DFT results

densified amorphous SiO2 network, one HCl molecule, passing through a ring of 10 Si and 10 O at one periodic cell's bottleneck, centred 2.08 Å from the nearest atom of the undisturbed structure, closest contact 1.97 Å between H of the gas and O of the glass; r2SCAN+rVV10 (remark: not checked against measurements; the glass is a bond-switching model; for the intact gas, which may also react with the glass); barrier to permeation (highest point of the easiest path through the glass, relative to the free gas) 1.66 eV; barrier to diffusion (highest point of the easiest path through the glass, relative to the lowest site) 2.10 eV; zero-point correction to the barrier to permeation 0.08 eV
amorphous porous organosilicate (SiCOH) with a 2:3 molar ratio of methyl groups to silicon (Si27C18O45H54 structural model), one CH4 molecule; r2SCAN on r2SCAN+rVV10 geometries (remark: not checked against measurements; the glass is a bond-switching model; in some cells a lower path may be missing, or the top is approximate, as no saddle converged, or one of the path's saddles is unconfirmed, so the barrier may be too low, or the gas only turns or shifts at the saddle, or what the saddle joins is unconfirmed); barrier to permeation (highest point of the easiest path through the glass, relative to the free gas, median over 5 cells) 0.00 eV; barrier to diffusion (highest point of the easiest path through the glass, relative to the lowest site, median over 5 cells) 0.08 eV